First-principles data

Cu2Ag7 (space group P-31m) | PBEsol | elastic constant C33: 201.7 GPa | elastic constant C44: 30.96 GPa | Poisson's ratio (Hill average): 0.377 | longitudinal speed of sound in a polycrystal: 4.051 km/s | transverse speed of sound in a polycrystal: 1.800 km/s | elastic Debye temperature: 242.1 K
Cs$_{2}$K$_{2}$CdP$_{2}$ (space group R$\bar{3}$m) | r2SCAN | elastic constant C33: 35.00 GPa | elastic constant C44: 4.27 GPa | Poisson's ratio (Hill average): 0.320 | longitudinal speed of sound in a polycrystal: 2.842 km/s | transverse speed of sound in a polycrystal: 1.463 km/s | elastic Debye temperature: 141.3 K
Sc$_{2}$TiAs$_{3}$ (space group I4/mmm) | PBEsol | elastic constant C33: 248.1 GPa | elastic constant C44: 43.77 GPa | Poisson's ratio (Hill average): 0.248 | longitudinal speed of sound in a polycrystal: 5.897 km/s | transverse speed of sound in a polycrystal: 3.413 km/s | elastic Debye temperature: 424.6 K
TiWCu (space group P4/nmm) | r2SCAN | elastic constant C33: 311.4 GPa | elastic constant C44: 82.43 GPa | Poisson's ratio (Hill average): 0.298 | longitudinal speed of sound in a polycrystal: 5.291 km/s | transverse speed of sound in a polycrystal: 2.837 km/s | elastic Debye temperature: 386.2 K
Sc2PTe2 (space group R-3m) | rVV10 | elastic constant C33: 43.83 GPa | elastic constant C44: 16.25 GPa | Poisson's ratio (Hill average): 0.339
Nb$_{4}$W$_{3}$C$_{3}$N$_{4}$ (space group P3m1) | PBEsol | elastic constant C33: 843.2 GPa | elastic constant C44: 224.3 GPa | Poisson's ratio (Hill average): 0.230
TaNiSi (space group P$\bar{6}$2m) | PBEsol | elastic constant C33: 344.6 GPa | elastic constant C44: 154.7 GPa | Poisson's ratio (Hill average): 0.276 | longitudinal speed of sound in a polycrystal: 5.902 km/s | transverse speed of sound in a polycrystal: 3.284 km/s | elastic Debye temperature: 460.4 K
Ca$_{4}$Au$_{3}$Bi (space group R$\bar{3}$m) | HSE06 | elastic constant C33: 40.22 GPa | elastic constant C44: 21.05 GPa | Poisson's ratio (Hill average): 0.295 | longitudinal speed of sound in a polycrystal: 2.900 km/s | transverse speed of sound in a polycrystal: 1.564 km/s | elastic Debye temperature: 174.5 K
Ir4Pt5 (space group I4/mmm) | PBEsol | elastic constant C33: 477.0 GPa | elastic constant C44: 142.6 GPa | Poisson's ratio (Hill average): 0.328 | longitudinal speed of sound in a polycrystal: 4.720 km/s | transverse speed of sound in a polycrystal: 2.387 km/s | elastic Debye temperature: 325.8 K
Sc3PtGa2Al3 (space group P-62m) | PBEsol | elastic constant C33: 201.1 GPa | elastic constant C44: 97.99 GPa | Poisson's ratio (Hill average): 0.208 | longitudinal speed of sound in a polycrystal: 6.079 km/s | transverse speed of sound in a polycrystal: 3.693 km/s | elastic Debye temperature: 469.3 K
Al$_{2}$SiS (space group I$\bar{4}$2d) | LDA | elastic constant C33: 106.4 GPa | elastic constant C44: 44.41 GPa | Poisson's ratio (Hill average): 0.293 | longitudinal speed of sound in a polycrystal: 7.236 km/s | transverse speed of sound in a polycrystal: 3.915 km/s | elastic Debye temperature: 470.4 K
VIr$_{3}$In$_{2}$ (space group P4/mmm) | PBEsol | elastic constant C33: 310.7 GPa | elastic constant C44: 83.70 GPa | Poisson's ratio (Hill average): 0.329 | longitudinal speed of sound in a polycrystal: 4.678 km/s | transverse speed of sound in a polycrystal: 2.362 km/s | elastic Debye temperature: 316.2 K
Zr$_{6}$FeAs$_{2}$ (space group P$\bar{6}$2m) | r2SCAN | elastic constant C33: 187.4 GPa | elastic constant C44: 80.54 GPa | Poisson's ratio (Hill average): 0.282 | longitudinal speed of sound in a polycrystal: 5.520 km/s | transverse speed of sound in a polycrystal: 3.040 km/s | elastic Debye temperature: 375.7 K
Pd4Te (space group P-421c) | PBEsol | elastic constant C33: 165.6 GPa | elastic constant C44: 37.40 GPa | Poisson's ratio (Hill average): 0.408 | longitudinal speed of sound in a polycrystal: 4.235 km/s | transverse speed of sound in a polycrystal: 1.671 km/s | elastic Debye temperature: 220.8 K
HfZrCN (space group P3m1) | PBEsol | elastic constant C33: 471.7 GPa | elastic constant C44: 200.7 GPa | Poisson's ratio (Hill average): 0.209
IrCo$_{4}$Al$_{5}$ (space group P4/mmm) | PBEsol | elastic constant C33: 342.4 GPa | elastic constant C44: 145.9 GPa | Poisson's ratio (Hill average): 0.252 | longitudinal speed of sound in a polycrystal: 6.766 km/s | transverse speed of sound in a polycrystal: 3.894 km/s | elastic Debye temperature: 566.9 K